ωB97M-V without VV10//ωB97X-D3(BJ) run on gaseous V(tBu)Cl3, name: (tert-butyl)trichlorovanadium (remark: not checked against measurements) finished: isotropic static electronic polarizability = 19.5 Å³